First-principles data

Compound	Space group	System	Theory	Remark	Result
OH-terminated α-quartz SiO2(0001) (9.7 geminal silanols/nm²)	-	etch step (*O)2Si(OH)2 + HF(g) + HF(g) → (*O)SiF(OH)2 + *OH + HF(g) (HF breaking the Si-O back bond, with a second HF as the proton's relay), 1.44 nm² surface cell	rev-vdW-DF2//r2SCAN+rVV10	r2SCAN+rVV10 missed its lab check on barriers; a higher saddle may lie on the way; a lower path may exist; the saddle covers only a later part of the step	intrinsic activation energy (relative to the adsorbed reactant) 1.80 eV; apparent activation barrier relative to the separated reactants 0.70 eV
NH2/NH-terminated amorphous Si3N4 (4.3 NH2/nm², 4.3 NH/nm²)	-	reaction Ru(dmbd)(CO)3 → RuC9H10O3(NH2)* (in which the surface's Si-N bond parts, with what it took from the surface in brackets; Ru(dmbd)(CO)3 = tricarbonyl(2,3-dimethylbutadiene)ruthenium) at a full inhibitor layer of acetylacetone (enol) (bound by Hacac + NH2* → C5H7O2* + NH3; 3.4 per nm²), 1.16 nm² supercell, gas pressure 10 Pa	transition-state theory on optB88-vdW//r2SCAN+rVV10	not checked against measurements; from a constrained structure, not a true saddle; its edge-sharing tetrahedra may be unusually reactive; one patch of a glass that a learned potential made; other bonds change too; the final products' energy is unknown; the slab has a lower form; with estimated vibrations	lg(r_net / s⁻¹) per site, competing pathways excluded, T = 150 °C -44.3; lg(r_net / s⁻¹) per site, competing pathways excluded, T = 250 °C -36.5; lg(r_net / s⁻¹) per site, competing pathways excluded, T = 350 °C -31.1
pristine Ru(0001)	-	W atom (bonded to 6 F, and to Ru of the surface) of intact adsorbed WF6, surface concentration Γ = 0.99 nm⁻²	RPBE ΔSCF on r2SCAN+rVV10 geometries	not checked against measurements; less sure for a transition metal in a compound	W 4f7/2 binding energy shift relative to W bonded to 6 F in gas-phase WF6, with the work function of the adsorbate-free surface added -6.41 eV
the reaction cyclo[CH(SiCl3)CHCHCHCH]* → (Cp)* + SiCl3* on Si-terminated MnP-type RhSi(011) (axes b < a < c)	-	-	harmonic transition-state theory on rev-vdW-DF2	this method missed its lab check on barriers	log10 of the forward rate coefficient in s⁻¹ at 200 °C -2.2; log10 of the forward rate coefficient in s⁻¹ at 300 °C 0.8; log10 of the forward rate coefficient in s⁻¹ at 400 °C 2.9; log10 kb (s⁻¹ per site, unit coverages) at 300 °C -3.8; log10 γ at 300 °C, γ = reaction probability per gas-surface collision -3.8
AuGaLi2	F-43m	-	LAK	not checked against measurements	ρ₀λ product (constant mean free path approximation) 8.93 ×10⁻¹⁶ Ω m²
In-Ga-Zn oxide (amorphous, 5:1:6 metal atomic ratio)	-	In atom (with a share of the trapped electrons; neighbours O at 2.13, 2.17 and 2.25 Å; nearest metal Zn at 2.64 Å; 1.4 Å from the defect) at an O vacancy (charge 0; the missing O was bonded to 2 In and 2 Zn; nearest metals In at 1.4 Å, Zn at 2.2 Å, Zn at 2.6 Å, Zn at 2.6 Å and In at 2.7 Å)	HSE06 on r2SCAN geometries	such values missed their lab check, which had only other elements; a learned potential made the glass; the sign means little, as η is near 1	indium-115 quadrupolar coupling C_Q 263 MHz; asymmetry parameter of the nuclear quadrupole interaction 0.97
clean GaSb(110)	-	reaction Sn (adatom) + Ga (top layer) → Sn (top layer) + Ga (adatom) (an adatom's exchange into the top layer), 1.58 nm² cell	HSE06-D3(BJ)//r2SCAN+rVV10	not checked against measurements	ΔrE -0.13 eV
InGaZnO4 (amorphous, low density, 5.53 g/cm³)	-	O atom (bonded to 3 In and 1 Zn; 2.82 Å from the defect) at an O vacancy holding one H (charge -1; as H on metal; the missing O was bonded to 3 In and 1 Ga; nearest metals Ga at 2.0 Å, In at 2.2 Å, In at 2.3 Å, In at 2.7 Å and In at 3.0 Å)	r2SCAN	not checked against measurements; a learned potential made the glass; metals trap two of the electrons, and in HSE06 such forms are almost never as stable as charge +1; without the cell's charged background, about 0.2 eV higher per unit of positive charge; with the core hole its sign may differ	initial-state O 1s core-level binding energy shift relative to the O average in the defect-free film 0.28 eV; initial-state contribution to the O 1s binding energy shift, referenced to the same atom with no defect present -0.03 eV
gas-phase dissociative ionization e⁻ + HfCl2(NMe2)2 → HfCl(NMe2)2⁺ + Cl + 2 e⁻	-	-	PBE0-D3(BJ)//ωB97X-D3(BJ)	not checked against measurements	thermochemical threshold at 0 K 11.38 eV
O_i defect in amorphous Ga-Zn oxide, cation ratio Ga:Zn = 1:2	-	site forming a peroxide in charge state 0, one O bonded to Ga (1.89 Å) and Zn (1.98 Å), the other to two Zn (1.96 and 1.98 Å)	r2SCAN	a learned potential made the glass; not checked against measurements, and a related check on crystals missed; a single hole may be bound too weakly; one site in one model	(0/-1) acceptor level below the conduction band 1.20 eV; (-1/-2) double acceptor level below the conduction band 1.09 eV; (0/-1) acceptor level above the valence band 0.49 eV; (-1/-2) double acceptor level above the valence band 0.60 eV
Si(100)-(2×1) with two H atoms per dimer, one at each end	-	Ru atom (in C7H10Ru; bonded to H and 5 C, and to 2 Si of the surface) of the adsorbed product of the step Si-H* + Ru(EtCp)(dmpd) → Si-Ru(EtCp)* + Hdmpd (dmpd = 2,4-dimethylpentadienyl), surface concentration Γ = 0.85 nm⁻²	r2SCAN+rVV10	the product may have lower forms	bond length d(Ru-H) 1.72 Å; d_min(Ru–C) 2.12 Å; max. Ru-C bond distance 2.21 Å; shortest Ru–Si bond length to the surface 2.41 Å; longest adsorbate–surface Ru–Si bond 2.50 Å; vertical distance above the highest heavy atom of the adsorbate-free surface 2.1 Å
Nb-for-Ta substitution in amorphous Ru50Ta50	-	site-averaged	RPBE on r2SCAN geometries	not checked against measurements; a learned potential made the glass; only 2 sites gave a value	substitution energy with bulk Nb and bulk Ta as reference states 0.06 eV